compound & symmetry & functional & result \\
\hline
BaIn2Sn3 & P6/mmm & DFT (r2SCAN) & NN In–Sn separation 3.19 Å; NN Ba–In separation 3.75 Å \\
Hg3Na4CsF12 & #204 & DFT (r2SCAN) & NN Hg–F separation 2.16 Å; NN Na–F separation 2.26 Å; NN Cs–F separation 3.12 Å \\
CoFe2P & #82 & DFT (r2SCAN) & NN Co–P separation 2.21 Å; NN Fe–P separation 2.29 Å \\
MgLaNaPoO6 & #11 & DFT (r2SCAN) & NN Po–O separation 1.97 Å; NN Mg–O separation 2.00 Å; NN Na–O separation 2.38 Å; NN La–O separation 2.40 Å \\
Ga3NiY & #119 & DFT (r2SCAN) & nearest-neighbour Ga–Ga distance 2.45 Å; NN Ni–Ga separation 2.46 Å; NN Y–Ga separation 3.10 Å \\
PtY2 & #36 & DFT (r2SCAN) & NN Y–Pt separation 2.89 Å \\
Sc12Cu6In & Im-3 & DFT (r2SCAN) & nearest-neighbour Cu–Cu distance 2.36 Å; NN Sc–Cu separation 2.51 Å; NN Sc–In separation 3.20 Å \\
Cu2SrSb2 & #129 & DFT (r2SCAN) & NN Cu–Sb separation 2.57 Å; NN Sr–Sb separation 3.42 Å \\
Sn4HgBr8 & #12 & r²SCAN+rVV10 & NN Sn–Br separation 2.74 Å; NN Hg–Br separation 3.97 Å \\
GdFe(CN)6·4H2O & #63 & r²SCAN+rVV10 & NN O–H separation 0.97 Å; NN C–N separation 1.16 Å; NN Fe–C separation 1.89 Å; NN Gd–O separation 2.36 Å \\
TcFe2Cl8 & #12 & r²SCAN+U+rVV10 & NN Fe–Cl separation 2.18 Å; NN Tc–Cl separation 2.37 Å \\
IrCo & #62 & DFT (r2SCAN) & nearest-neighbour Co–Co distance 2.59 Å; NN Co–Ir separation 2.59 Å \\